Simulation summary

Q: What does the Bethe-Salpeter equation for an X-ray absorption spectrum (on r2SCAN's bands) give for AgBaSF [P4/nmm]?
A: The X-ray absorption cross section at the first maximum of the sulfur K edge from the Bethe–Salpeter equation is 0.17 Mb.

Q: What does the Bethe-Salpeter equation for an X-ray absorption spectrum (on r2SCAN's bands) give for RhSbS [P2_13]?
A: The X-ray absorption cross section at the first maximum of the sulfur K edge from the Bethe–Salpeter equation is 0.29 Mb.

Q: What does the Bethe-Salpeter equation for an X-ray absorption spectrum (on r2SCAN's bands) give for Ag3AsS4 [Pmn21] (remark: at one of S's 3 sites)?
A: The X-ray absorption cross section at the first maximum of the sulfur K edge from the Bethe–Salpeter equation is 0.24 Mb.

Task: estimate the the Bethe-Salpeter equation for an X-ray absorption spectrum (on r2SCAN's bands) result for Pb3Na2S4 [C2/m] (element: S, site: S2).
Answer: X-ray absorption cross section at the first maximum of the sulfur K edge from the Bethe–Salpeter equation 0.33 Mb

Q: What does the Bethe-Salpeter equation for an X-ray absorption spectrum (on r2SCAN's bands) give for Er4CdS7 [Cm] (remark: at one of S's 7 sites)?
A: The X-ray absorption cross section at the first maximum of the sulfur K edge from the Bethe–Salpeter equation is 0.18 Mb.

Q: What does the Bethe-Salpeter equation for an X-ray absorption spectrum (on r2SCAN's bands) give for 4H-tin(IV) sulfide [P6_3mc]?
A: The X-ray absorption cross section at the first maximum of the sulfur K edge from the Bethe–Salpeter equation is 0.26 Mb.

Task: estimate the the Bethe-Salpeter equation for an X-ray absorption spectrum (on r2SCAN's bands) result for AsSeS [C2/m].
Answer: X-ray absorption cross section at the first maximum of the sulfur K edge from the Bethe–Salpeter equation 0.48 Mb

Task: estimate the the Bethe-Salpeter equation for an X-ray absorption spectrum (on r2SCAN's bands) result for imiterite (Ag2HgS2) [P21/c].
Answer: X-ray absorption cross section at the first maximum of the sulfur K edge from the Bethe–Salpeter equation 0.24 Mb

Q: What does the Bethe-Salpeter equation for an X-ray absorption spectrum (on r2SCAN's bands) give for Bi4SiS7 [P-3m1]?
A: The X-ray absorption cross section at the first maximum of the sulfur K edge from the Bethe–Salpeter equation is 0.44 Mb.

Q: What does the Bethe-Salpeter equation for an X-ray absorption spectrum (on r2SCAN's bands) give for Pt2CuS4 [P2/m] (remark: at one of S's 3 sites)?
A: The X-ray absorption cross section at the first maximum of the sulfur K edge from the Bethe–Salpeter equation is 0.33 Mb.

Q: What does the Bethe-Salpeter equation for an X-ray absorption spectrum (on r2SCAN's bands) give for MgY4S7 [Cm] (element: S, site: S7) (remark: at one of S's 7 sites)?
A: The X-ray absorption cross section at the first maximum of the sulfur K edge from the Bethe–Salpeter equation is 0.19 Mb.

Task: estimate the the Bethe-Salpeter equation for an X-ray absorption spectrum (on r2SCAN's bands) result for SnCdCu2Te3S [Cm].
Answer: X-ray absorption cross section at the first maximum of the sulfur K edge from the Bethe–Salpeter equation 0.15 Mb

Q: What does the Bethe-Salpeter equation for an X-ray absorption spectrum (on r2SCAN's bands) give for CuAlP2S6 [R3] (remark: at one of S's 2 sites)?
A: The X-ray absorption cross section at the first maximum of the sulfur K edge from the Bethe–Salpeter equation is 0.31 Mb.

Q: What does the Bethe-Salpeter equation for an X-ray absorption spectrum (on r2SCAN's bands) give for ordered CdTe0.2S0.8 [I-4]?
A: The X-ray absorption cross section at the first maximum of the sulfur K edge from the Bethe–Salpeter equation is 0.31 Mb.

Task: estimate the the Bethe-Salpeter equation for an X-ray absorption spectrum (on r2SCAN's bands) result for hexagonal gallium(II) sulfide.
Answer: X-ray absorption cross section at the first maximum of the sulfur K edge from the Bethe–Salpeter equation 0.37 Mb